First-principles data

DFT (r2SCAN) predicts that neutral Se(i) in TiZrSi2Se2 (space group P4mm) (48 atoms per supercell) has a maximum host-atom displacement of 2.222 Å. DFT (PBEsol) predicts that neutral F(i) in Co2As2O7 (space group P1) (33 atoms per supercell) (remark: not the ground state) has a maximum host-atom displacement of 0.448 Å. DFT (r2SCAN) predicts that a neutral H interstitial in Zr5Cu3 (space group P4/mmm) (32-atom cell) (remark: doubtful: the cells may differ in a second way, such as a distortion that only some of them made, so their differences needn't come from the stated change) has a maximum host-atom displacement of 0.298 Å. DFT (r2SCAN) predicts that neutral B(i) in Al3Rh2Ru (space group P4/mmm) (24 atoms per supercell) has a maximum host-atom displacement of 0.488 Å.